Computed values

Compound, Functional, Remark, Energy barrier measured from the isolated adsorbed reactants [eV]
the reaction CH3C(CH2)CH3* + O* → CH3C(CH2)CH2* + OH* on Mo(110), r2SCAN+rVV10//rev-vdW-DF2, the same calculation in rev-vdW-DF2 missed its lab check, 1.25
conversion of adsorbed CCHCCHCH(C)O and adsorbed oxygen into adsorbed CCHCCCH(C)O and adsorbed OH on Ru(101̄5), r2SCAN+rVV10//rev-vdW-DF2, the same calculation in rev-vdW-DF2 missed its lab check, 1.96